Calculated properties

Ba3 Ge2 Mn1 O8 [P-3m1, No. 164]
functional: r2SCAN+U
number of electrons in occupied 5p states per Ba atom: 5.9
Ba 5p-band center vs. VBM (occupied states): -11.39 eV
number of electrons in occupied 3d states per Mn atom: 5.2
Mn 3d-band center vs. VBM (occupied states): -2.11 eV
number of electrons in occupied 4s states per Ge atom: 0.5
Ge 4s-band center vs. VBM (occupied states): -7.29 eV

Y6Ge3TeS2 [C2/m]
functional: r2SCAN+rVV10
EF-referenced center of mass of the occupied Te 5s partial DOS: -12.11 eV
number of electrons in occupied 5p states per Te atom: 4.5
EF-referenced center of mass of the occupied Te 5p partial DOS: -3.75 eV
number of electrons in occupied 3p states per S atom: 4.8
EF-referenced center of mass of the occupied S 3p partial DOS: -4.26 eV

Cu1 Ge1 Hf4 [I422, No. 97]
functional: r2SCAN
magnetization M: 0.10 μB/atom

quadruple perovskite CeCu3Cr4O12
functional: r2SCAN+U
volume magnetization μ0M: 0.060 T
Fermi-level spin polarization: 81 %